First-principles data

[r2SCAN+rVV10] (210) KBaVS₄ surface [Pnma, #62]: γ_surf = 0.40 J/m^2
[r2SCAN] Zn₂Ge₂As₃P [C2, #5]: G = 47 GPa, E = 115 GPa